Q: What does TASK give for an N vacancy near the pseudomorphic Al0.25Ga0.75N/GaN(0001) interface (1.6 Å into the Al0.25Ga0.75N from interface 2, the N face, (000-1), of GaN against Al0.25Ga0.75N, at a site bonded to 1 Al + 3 Ga) (remark: one site in one model; a metastable level in HSE06; the same calculation in HSE06 missed its lab check)?
A: The Fermi level position above the GaN VBM where the stable charge state changes between +3 and +2 is 0.01 eV.

Task: estimate the r²SCAN result for interstitial H near the interface of pseudomorphic Al0.5Ga0.5N on GaN(0001) (2.4 Å into the Al0.5Ga0.5N from interface 1, the Ga face, (0001), of GaN against Al0.5Ga0.5N, bonded to 1 N at charge +1, bonded to 2 Al + 1 Ga at charge -1) (remark: one site in one model; a metastable level in HSE06; the same calculation in HSE06 missed its lab check).
Answer: Fermi level position above the GaN VBM where the stable charge state changes between 0 and -1 1.39 eV

Task: estimate the TASK result for interstitial hydrogen close to the interface between Al2O3 and GaN(0001) (5.1 Å into GaN from interface 2, N face (000-1) of GaN against Al2O3, bonded to 1 N at charge +1 and to 3 Ga at charge -1) (remark: one site in one model; a metastable level in HSE06; the same calculation in HSE06 missed its lab check).
Answer: Fermi level position above the GaN VBM where the stable charge state changes between 0 and -1 1.40 eV

Q: What does HSE give for an N vacancy near the interface of SiO2 on GaN(1-100) (6.2 Å into the GaN from interface 2, at a site bonded to 4 Ga) (remark: one site in one model; a metastable level; this method missed its lab check)?
A: The Fermi level position above the GaN VBM where the stable charge state changes between +3 and +2 is 0.40 eV, the depth of the (+3/+2) level below the GaN conduction band minimum is 2.81 eV, the E(+3/+2) − E_V, with E_V of amorphous SiO2 is 1.67 eV, the (+3/+2) charge transition level below the CBM of amorphous SiO2 is 5.80 eV, the Fermi level position above the GaN VBM where the stable charge state changes between +2 and +1 is 0.35 eV and the depth of the (+2/+1) level below the GaN conduction band minimum is 2.86 eV.

Q: What does r²SCAN give for a Si dangling bond (backed by three N) with P in place of the Si near the interface of Si3N4 on the polar faces of GaN (1.0 Å inside the a-Si3N4 layer, measured from interface 2 with the N-face (000-1) of GaN) (remark: one site in one model; a metastable level in HSE06; the glass itself may hold the carrier; a nearby site is lower; a lower state of another sort isn't counted; the same calculation in HSE06 missed its lab check)?
A: The Fermi level position above the GaN VBM where the stable charge state changes between +2 and +1 is 0.77 eV.

Q: What does HSE give for an N dangling bond (backed by three Ga) with added H near the interface of Al2SiO5 on GaN(0001) (distance from interface 2 1.2 Å, within GaN, (000-1) N-face in contact with Al2SiO5) (remark: one site in one model; a lower structure may be missing; this method missed its lab check)?
A: The Fermi level position above the GaN VBM where the stable charge state changes between +2 and +1 is 0.18 eV and the Fermi level position above the GaN VBM where the stable charge state changes between +1 and 0 is 0.81 eV.